Computed values

Task: estimate the DFT (r2SCAN) result for an O_P-N_P pair in InP (charge +1).
Answer: ⟨q_Bader⟩ over 3 P atoms at 5.4 Å from the defect centre -0.82 e, Bader charge of one P atom 5.5 Å from the defect center -0.83 e and Bader charge of one P atom 6.1 Å from the defect center -0.82 e

Q: What does DFT (r2SCAN) give for the V_Si–P complex in Mo3Si (Pm-3n, No. 223) (P next to 12 Mo)?
A: The P Bader charge is -1.11 e and the QTAIM atomic basin volume of P is 15.8 Å^3.

Q: What does DFT (r2SCAN) give for P_i in amorphous Ru72B28 (relaxed from the largest voids, mean over sites) (remark: a learned potential made the glass)?
A: The QB(P), relaxed site is -0.17 e, the Bader atomic volume of P in the relaxed resting position is 11.6 Å^3, the on-site magnetic moment of phosphorus in its relaxed configuration is 0 Bohr magnetons and the dNN of P at its relaxed site is 2.23 Å.

Task: estimate the DFT (r2SCAN) result for a Sn_Ge-P_Ge pair in Ge (at the measured lattice, charge +1, atom: P with 3 Ge at 2.41 Å and 1 Sn at 2.56 Å, part of the defect).
Answer: ground-state partial charge on phosphorus from Bader analysis -0.66 e

Task: estimate the r²SCAN on r²SCAN+rVV10 geometries result for a P atom (bonded to 4 W of the surface) of reacted PCl3 (split into P (on W) and 3 × Cl (on W)) on bare (110)-oriented tungsten surface (coverage 0.88 per nm²) (remark: other products may be lower).
Answer: Bader effective charge of phosphorus in the ground state -0.81 e, P Bader charge (core-hole state, incl. hole charge) -0.90 e and number of electrons gained by the adsorbate on core-hole formation from Bader analysis, which overestimates the charge transfer 1.09

Q: What does DFT (r2SCAN) give for Si on Ga's site next to Si on Ga's site in zinc-blende GaP (F-43m) (charge 0)?
A: The Bader charge of one P atom 4.4 Å from the defect center is -0.84 e, the Bader charge of one Ga atom 4.6 Å from the defect center is 0.80 e, the ⟨q_Bader⟩ over 2 Ga atoms at 4.9 Å from the defect centre is 0.79 e and the Bader charge of one Ga atom 5.3 Å from the defect center is 0.79 e.

Task: estimate the DFT (r2SCAN) result for substitutional P on the Mo site in amorphous Mo2C (mean over sites) (remark: a learned potential made the glass).
Answer: net Bader charge of P -0.93 e, Bader region volume of the P atom 15.7 Å^3, magnetic moment of the phosphorus atom, m(P) 0 Bohr magnetons and distance between P and the closest atom 2.44 Å

Q: What does DFT (r2SCAN) give for a P_N-Be_Ga pair in GaN (charge +1, atom: P with 1 N at 1.89 Å, 1 Be at 2.14 Å and 3 Ga at 2.24 to 2.49 Å, part of the defect)?
A: The ground-state partial charge on phosphorus from Bader analysis is -0.35 e.

Q: What does DFT (r2SCAN) give for cleavage through a sheet of P on Rh sites in the (111) plane of Rh (Fm-3m) (4.0 P per nm² or 1 per 4 primitive cells of the plane, neutral cell, cut between atomic planes 2.19 Å apart, with P in the crystal before cleaving)?
A: The P Bader charge is 0.06 e, the d_min(P-Rh) is 2.333 Å and the out-of-plane expansion at the sheet is 0.00 Å.